Simulation summary

Crystal; Symmetry; Case; Method; Bulk modulus B [GPa]
Mn2SbBi; R-3m; -; DFT-r2SCAN; 61
CdHg2Zn2S5; R3m; -; Stillinger-Weber (force field); 81
LiMg2La; Fm-3m, #225; -; SevenNet-0 (machine-learned potential); 30
Nb7Mo; I4/mmm; -; GFN1-xTB (tight binding); 112
CsKZn2As2; P-3m1, #164; -; DFT-PBEsol; 34
Sr2CoPd3Zn4; P-4m2, #115; -; PET-OMat-S (machine-learned potential); 70
Ti2In3; P4/m, #83; -; MACE-MPA-0 (machine-learned potential); 88
Sr5Ag; P4/mmm; -; DFT (LDA); 25
Mg3Be2Se2Te3; Imm2, #44; -; MACE-MPA-0 (machine-learned potential); 48
Y2Hf2Rh3; R-3m; -; SevenNet-0 (machine-learned potential); 83
CuInSiTe4; I-4, #82; -; DFT-PBEsol; 31
HfSn3S8; P3m1; -; PET-OMat-S+D3(BJ) (machine-learned potential); 37
TlCuTiS3; P21/m; -; PET-OMAD-S (machine-learned potential); 45
SrPdSb3; I4mm, #107; -; DFT-r2SCAN; 62
Cu7Tl; Fm-3m, #225; -; PET-OMAD-S (machine-learned potential); 143
HfWN; P4/nmm, #129; -; DFT-PBEsol; 288
Na3ClBr2; P-3m1, #164; -; DFT-r2SCAN; 24
CuAl3As2S2; P-4m2; on the lattice of CuAl3As2Se2; DFT-r2SCAN; 56
MoPt3; R-3m; -; MACE-MPA-0 (machine-learned potential); 258
NaLiNb2Te4; P-3m1, #164; at the lattice parameters of NaLiNb2Se4; PET-OMat-S (machine-learned potential); 126
Ga2Al3As4Sb; Imm2; -; DFT-PBEsol; 67
SrRuTeO6; P312, #149; -; SevenNet-l3i5 (machine-learned potential); 87
TaCoNiTi; F-43m, #216; -; PET-OMat-S (machine-learned potential); 176
HgZn2S2Se; P3m1; -; Stillinger-Weber (force field); 77